{"formula": "amorphous In-Zn oxide (In:Zn = 1:1)", "case": "O atom (bonded to 2 In and 1 Zn; to 3 In and 1 Zn without the defect; 2.17 Å from the defect) at an O vacancy (charge +2; the missing O was bonded to 3 In and 1 Zn; nearest metals Zn at 2.1 Å, In at 2.4 Å, In at 2.6 Å, In at 2.7 Å and Zn at 2.8 Å)", "xc": "LAK on r2SCAN geometries", "remark": "such values missed their lab check; a learned potential made the glass", "C_Q(¹⁷O) [MHz]": 5.14}
{"formula": "bare Ag(111)", "case": "ordered monolayer of the thiol C11H24S (R-SH → RS* + ½ H2, R = undecyl), 5.56 molecules per nm², 2 per cell", "xc": "optB88-vdW on rev-vdW-DF2 geometries", "remark": "not checked against measurements; noisy by about 0.05 eV", "substrate work function before coating [eV]": 4.79}
{"formula": "an O vacancy near the interface of amorphous HfO2 on amorphous InGaZnO4", "case": "4.0 Å into the amorphous InGaZnO4 from interface 1, at a site bonded to 3 Ga", "xc": "TASK", "remark": "one site in one model; one charge is only metastable; the glass itself may hold the carrier; includes a wider rearrangement of the stack; not converged with the cell's size; a lower structure may be missing; the same calculation in HSE06 missed its lab check", "(+2/+1) charge transition level above the a-InGaZnO4 VBM [eV]": 2.73}
{"formula": "AlN(10-10) with NH2 and H coadsorbed one per site on all first-layer Al and N atoms respectively", "case": "band of the N-H stretch of weakly hydrogen-bonded NH bonded to Al and Si (one mode per cell) at the reacting site after the step N-H* + SiMe3(NMe2) → N-SiMe3* + HNMe2, cell area 0.9 nm²", "xc": "DFT-PBEsol", "remark": "not checked against measurements; the product may have lower forms; rough, from few k-points", "absolute IR intensity A per cell (E ∥ surface, both directions summed) [km/mol]": 180}
{"formula": "OH-terminated α-cristobalite SiO2(101) with 4.9 single Si-OH groups per nm²", "case": "band of the Hf-N stretch of NH bonded to Hf and N (mixed with the skeletal bend at NH bonded to Hf and N; one mode per cell) at the reacting site after the step O-HfCl3* + N2H4 → O-HfCl2(NHNH2)* + HCl (earlier: HfCl4 binds at O-H and loses Cl as HCl), cell area 1.6 nm²", "xc": "rev-vdW-DF2", "remark": "not checked against measurements; the product may have lower forms", "IR intensity per cell from the dynamic dipole normal to the surface [km/mol]": 8.6}
{"formula": "amorphous Ta2O5 surface with an OH density of 4.7 nm⁻²", "case": "reaction HfCp2Cl2 → Hf(C5H5)2Cl* + Cl* (HfCp2Cl2 = dichlorobis(cyclopentadienyl)hafnium), 1.27 nm² slab cell, gas phase at 10 Pa", "xc": "transition-state theory on r2SCAN+rVV10", "remark": "this method missed its lab check on sticking probabilities; one patch of a glass that a learned potential made; the slab has a lower form", "log10(ν / s⁻¹) of the reaction out of the adsorbed state at 250 °C": 11.8, "log10 k_fwd (k_fwd in s⁻¹, adsorbed reactant) at 250 °C": 7.0}
{"formula": "o-ZrO2 (Pca2₁, polar)", "case": "ε_biax = -2%, (001) film, monodomain, axes: 1 long, 3 along P (P = 0 in fluorite)", "xc": "r2SCAN+rVV10", "remark": "not checked against measurements", "elastic tensor component C44 [GPa]": 92, "elastic tensor component C55 [GPa]": 103, "elastic tensor component C66 [GPa]": 147}
{"formula": "aqueous cleavage of the Sn-O bond of Sn(OH)3-OZn(OH)(H2O)2 (a cluster model of an oxide of In, Ga, Zn or Sn, such as IGZO or ITO) by H3PO4", "case": "microsolvated by 3 extra waters, 1 mol/L etchant, metal binds the entering ligand first", "xc": "LC-ωPBE-D3(BJ)/SMD//B3LYP-D4", "remark": "this method missed its lab check; in ωB97M-V/SMD it lies below a neighboring minimum, so is no barrier from that side; includes the metal's uptake of water; the metal may hold too few waters; forms with a further bridge, which can be much lower, were left out", "Gibbs free energy change from the isolated reactants to the second transition state (hydrogen transfer) at 25 °C [kJ mol⁻¹]": -115.4}
{"formula": "amorphous In-Ga oxide (In:Ga = 1:2)", "case": "Ga atom (neighbours O at 1.83, 1.93, 1.93 and 2.34 Å; H at 1.53 Å; nearest metal Ga at 3.00 Å; 1.53 Å from the defect) at an O vacancy holding one H (charge -1; as H on metal; the missing O was bonded to 1 In and 3 Ga; nearest metals In at 2.0 Å, Ga at 2.1 Å, Ga at 2.2 Å, Ga at 2.4 Å and Ga at 3.2 Å)", "xc": "LAK ΔSCF on r2SCAN geometries", "remark": "not checked against measurements; a learned potential made the glass; metals trap two of the electrons, and in HSE06 such forms are almost never as stable as charge +1; without the cell's charged background, about 0.2 eV higher per unit of positive charge", "Ga 2p XPS binding energy shift vs. the mean over Ga atoms in the defect-free film [eV]": -0.50}
{"formula": "Mo(110) with a (2×1) array of threefold-coordinated O adatoms at a coverage of 0.5 ML", "case": "reaction Hf(NMe2)4 → C8H23HfN4* + H* (by C-H scission, on the surface's metal atoms; Hf(NMe2)4 = tetrakis(dimethylamido)hafnium), 1.12 nm² supercell", "xc": "r2SCAN+rVV10", "remark": "this method missed its lab check on barriers; a lower path may exist; crowded by its periodic images; other bonds change too", "ETS − E(separated reactants) [eV]": -2.55}
{"formula": "gallium arsenide (GaAs)", "case": "H interstitial next to a N-on-As substitution (H_i–N_As), charge +1, atom: N with 1 H at 1.03 Å and 3 Ga at 2.07 Å, part of the defect", "xc": "DFT-r2SCAN", "ground-state Bader charge of N [e]": -1.28}
{"formula": "amorphous WO3 with an OH density of 4.1 nm⁻², as a model of native W oxide", "case": "inhibitor layer of acetic acid (bound by AcOH + OH* → C2H3O2* + H2O), 1.46 nm² supercell", "xc": "r2SCAN+rVV10", "remark": "this method missed its lab check on layers' densities and losses; another form might fill its gaps; one patch of a glass that a learned potential made", "reaction energy per added molecule from 2.7 to 3.4 per nm² [eV]": 0.26, "reaction energy per added molecule from 3.4 to 4.1 per nm² [eV]": 0.41}
{"formula": "gas-phase reaction SiBr4 + N2H4 → SiBr3NHNH2 + HBr", "xc": "ωB97X-D3(BJ)", "ΔrS(298 K, 1 bar) [J/(mol K)]": 5.8, "zero-point energy correction to the reaction enthalpy [kJ mol⁻¹]": -12.1}
{"formula": "Al3Li", "sg": "Pm-3m", "case": "Al vacancy", "xc": "DFT-r2SCAN", "point-defect relaxation volume from a 108-site supercell calculation [Å^3]": -2.8}
{"formula": "low-density amorphous InGaZnO4 (4.75 g/cm³)", "case": "O atom (bonded to 3 In; 3.18 Å from the defect) at an O vacancy (charge 0; the missing O was bonded to 2 In, 1 Ga and 1 Zn; nearest metals Zn at 1.8 Å, Ga at 1.9 Å, In at 2.6 Å, In at 2.6 Å and Ga at 3.3 Å)", "xc": "LAK on r2SCAN geometries", "remark": "such values missed their lab check; a learned potential made the glass", "C_Q(¹⁷O) [MHz]": 4.68}
{"formula": "an adlayer of atomic N on Si-terminated C54-TiSi2(111)", "case": "1.36 nm² cell", "xc": "rev-vdW-DF2", "remark": "not checked against measurements; the surface itself rearranges; at best metastable in rev-vdW-DF2; lies above a mixture of thinner and denser layers in rev-vdW-DF2", "mean energy of formation per adsorbate from N2(g) at 11.0 per nm² [eV]": -1.16}
{"formula": "missing O atom at the (100) 180° domain wall of ferroelectric orthorhombic Hf0.5Zr0.5O2 (space group Pca2₁)", "case": "with the tetragonal pattern reversed and the polar layers in register, cations ordered in planes that alternate along c, charge +2, defect at (0.25, 0.25, 0.25) of the non-polar parent's cell, 4-fold O site, one defect per 51 Å² of wall", "xc": "LDA on r2SCAN+rVV10 geometries", "remark": "not checked against measurements; the wall slides freely from some places; uncorrected for its images' field, which can attract the wall", "defect–domain-wall binding energy (positive = attractive) [eV]": 0.234}
{"formula": "post-reaction complex for the gas-phase ligand metathesis TiI4 + Al(CH3)3 → Ti(CH3)I3 + Al(CH3)2I", "case": "S = 0", "xc": "PBE0-D3(BJ)//ωB97X-D3(BJ)", "remark": "not checked against measurements", "ΔH_298 with respect to the isolated reactants [kJ mol⁻¹]": -59.4}
{"formula": "Rh self-diffusion along the coincidence interface of Rh(111) with bcc Ta(110)", "case": "matched at 6:5 surface cells, rotated by 19.5°, Ta strained by -0.4% and -2.4%", "xc": "DFT-PBEsol", "remark": "the same calculation in r2SCAN missed its lab check; an idealized interface; metastable, as the host can rebuild around the defect", "vacancy formation energy Ev^f (Rh) [eV]": 1.79}
{"formula": "gas-phase addition of SiH2Cl2 to WOF4 to form W(SiH2ClO)ClF4", "xc": "ωB97M-V//ωB97X-D3(BJ)", "Eckart-barrier tunneling enhancement factor at the highest saddle point at 100 °C": 1, "Eckart-barrier tunneling enhancement factor at the highest saddle point at 200 °C": 1, "Eckart-barrier tunneling enhancement factor at the highest saddle point at 300 °C": 1, "Eckart-barrier tunneling enhancement factor at the highest saddle point at 400 °C": 1}
{"formula": "outward migration of atomic carbon at the silicon-terminated (111) surface of NiSi2", "case": "C_sub → C_ads at 2.0 atoms nm⁻², minimum-energy sites, subsurface site taken within the first 2.58 Å", "xc": "RPBE on rescaled rev-vdW-DF2 geometries", "remark": "not checked against measurements", "overall electronic energy barrier (w/o ZPVE) [eV]": 0.34}
{"formula": "glassy Ga2O3", "case": "Ga atom (bonded to 4 O; 3.91 Å from the defect) at interstitial H (charge -1; as H on metal; nearest metals Ga at 1.5 Å, Ga at 1.9 Å, Ga at 2.9 Å, Ga at 3.2 Å and Ga at 3.3 Å)", "xc": "DFT-r2SCAN", "remark": "such values missed their lab check; a learned potential made the glass; usually not the lowest form at this charge; the sign means little, as η is near 1", "C_Q(⁷¹Ga) [MHz]": -17.5, "electric-field-gradient (EFG) asymmetry η": 0.96}
{"formula": "Si–N bond cleavage by H2O in the hydrogen-rich nitride or polysilazane cluster model SiH2(NH2)-NHSiH3 in aqueous solution", "case": "extra explicit H2O: 3, medium: pure water, mechanism: associative", "xc": "ωB97M-V/C-PCM//B3LYP-D4", "remark": "this method missed its lab check", "Gibbs energy ΔG of the post-reactive complex relative to the reactants at infinite separation (25 °C) [kJ mol⁻¹]": -30.0}
{"formula": "reaction Co(acac)2(g) + 2/3 Si3H8(g) → CoSi2(s) + 3 C2H2(g) + 4 CO(g) + 20/3 H2(g)", "case": "acac: acetylacetonate", "xc": "optB88-vdW//rev-vdW-DF2", "remark": "this method missed its lab check, putting depositions too far uphill", "ZPE-uncorrected reaction energy (electronic energies only) [eV]": 11.26, "reaction Gibbs energy at 200 °C with all gaseous species at partial pressures of 1 bar [eV]": 1.85, "reaction Gibbs energy at 300 °C with all gaseous species at partial pressures of 1 bar [eV]": 0.21, "reaction Gibbs energy at 400 °C with all gaseous species at partial pressures of 1 bar [eV]": -1.45}
{"formula": "HF-mediated Si–N bond cleavage in the Si(NH2)(OH)2-NH2 cluster model of SiN_x in water", "case": "extra explicit waters: 3, etchant: 1 M, mechanism: associative", "xc": "PBE0-D3(BJ)/SMD//B3LYP-D4", "remark": "this method missed its lab check; the change with temperature is unreliable; ωB97M-V's Si-N barriers are far below those from measured etch rates", "log10 of the per-bond transition state theory rate in s⁻¹ at 80 °C in 1 M etchant": 8.0}
{"formula": "Mg adatom on a free-standing 1T-HfSe2 monolayer containing a single top-layer Se vacancy", "xc": "r2SCAN+rVV10", "remark": "this method missed its lab check; may not be converged", "energy at the top of the pass-through barrier, relative to the atom far from the sheet [eV]": 1.00, "ETS for penetration vs. bulk Mg [eV]": 2.81, "transition-state energy for passing through the sheet, relative to an adatom on the pristine sheet [eV]": 2.31}
{"formula": "abstraction reaction WF6 + CH3 → WF5 + CH3F in the gas phase", "xc": "transition-state theory with Eckart tunneling on ωB97M-V//ωB97X-D3(BJ)", "remark": "not checked against measurements; strong spin-orbit coupling is left out", "log10 of the reaction efficiency k/k_coll at 100 °C in the high-pressure limit": -11.9, "log10 of the reaction efficiency k/k_coll at 200 °C in the high-pressure limit": -9.9, "log10 of the reaction efficiency k/k_coll at 300 °C in the high-pressure limit": -8.6, "log10 of the reaction efficiency k/k_coll at 400 °C in the high-pressure limit": -7.6}
{"formula": "ordered Ge0.25Si0.75", "sg": "No. 115", "case": "Sb-on-Ge substitution (SbGe), ordered alloy, chemical potentials referenced to the elemental phases", "xc": "DFT-HSE06", "remark": "not checked against measurements", "formation energy (EF = Eg/2) [eV]": 0.61, "preferred defect charge q with the electron chemical potential at mid-gap [e]": 1, "defect formation energy at the valence band maximum (q = +1) [eV]": 0.15}
{"formula": "amorphous Si4O5N2", "case": "one H2O molecule", "xc": "transition-state theory on rev-vdW-DF2 on r2SCAN+rVV10 geometries", "remark": "not checked against measurements; a learned potential made the glass; may hold only below about 10^2 Pa; for the intact gas, which may also react with the glass; uncertain by an order of magnitude or more; a real film may be far more permeable; in some cells a lower path may be missing, or the top is approximate, as no saddle converged", "log10 of the permeability coefficient in mol/(m·s·Pa) at infinite dilution and 25 °C, median over 5 simulation cells": -29.9}
{"formula": "the gas-phase reaction MoO2H2 → MoO2H + H", "xc": "a collision-limit estimate on ωB97M(2)//PBE0-D3(BJ)", "remark": "not checked against measurements", "log10 of an upper bound on the high-pressure rate constant in s⁻¹ at 200 °C": -15.9, "log10 of an upper bound on the high-pressure rate constant in s⁻¹ at 300 °C": -10.2, "log10 of an upper bound on the high-pressure rate constant in s⁻¹ at 400 °C": -6.1}
{"formula": "4H-SiC", "sg": "P63mc", "case": "As on Si's site next to F on C's site, in its lowest form at each charge", "xc": "DFT-HSE06", "remark": "not checked against measurements", "lowest principal value of the force dipole tensor at defect charge q = 0 (positive when it dilates the crystal) [eV]": -6.9, "middle principal value of the elastic dipole tensor Pij at q = 0 (positive = expands the crystal) [eV]": 15.5, "maximum eigenvalue of the elastic dipole tensor Pij for q = 0 (positive = expansive) [eV]": 29.3}
{"formula": "GeCl(OH)2-OGeH3 cluster model of GeO2 at the second transition state of Ge–O bond hydrolysis by liquid water", "case": "3 further explicit waters, in pure water, associative path; at this point: H transfer", "xc": "ωB97M-V/SMD//B3LYP-D4", "Wiberg bond order between the central Ge and the leaving O": 0.73, "net atomic charge of the germanium centre from intrinsic atomic orbitals [e]": 1.62, "net atomic charge of the leaving O from IAO population analysis [e]": -0.92}